We ran r2SCAN on HSE06 geometries on the Mg–vacancy pair in diamond (C) (charge -2, spin 1, about D3d symmetry, nucleus: C with 4 C at 1.53 to 1.55 Å, 2.42 Å from the atom with the most spin, mean of 12 alike) (remark: in a test radical the isotropic part was over 25% off the all-electron value) and found that its A_iso(¹³C) is 6.26 MHz and its dipolar ¹³C hyperfine coupling constant T (A∥ = a_iso + 2T) is 1.25 MHz. We ran PBEsol on HSE06 geometries on Au on Si's site in 3C-SiC (F-43m) (3C polytype, charge +1, spin 1, about C1 symmetry, nucleus: C with 3 Si at 1.86 to 1.87 Å and 1 Au at 2.12 Å, with the most spin) (remark: the ground state is unsure) and found that its A_iso(¹³C) is 11.2 MHz, its dipolar ¹³C hyperfine coupling constant T (A∥ = a_iso + 2T) is 12.9 MHz and its atomic spin population (Voronoi partitioning) is 0.304 electrons.